Calculated properties

[DFT-PBEsol] YScO3 (space group R3c), neutral Y vacancy, 30-atom cell: net spin moment of the cell = 2.999 μB, largest spin moment on one atom = 0.452 μB
[DFT-PBE] monoclinic Sn₂ZrGeSi₂N₈ (space group Pm, #6) (remark: doubtful: the cell and its end members may not have kept one structure): energy of mixing from Sn3GeSi2N8 and Zr3GeSi2N8 in the Pm structure = 11.23 meV/atom
[DFT (LDA)] H5AsP2O10 (space group P-1): mean electron effective mass = 1.19 electron masses
[LAK] orthorhombic Zr₂Hf₅N₇ (space group Immm, #71), O substituting for N (site 3 of 4), 7.14% O-doped: density of states within about 0.4 eV of the Fermi level = 0.297 states/eV per atom